Computed values

alpha-quartz SiO2 (P3121), (0001) surface, 10.9 Å film; PW91; EA: 4.75 eV [measured: SiO2 (amorphous): electron affinity 0.9 eV (298 K)]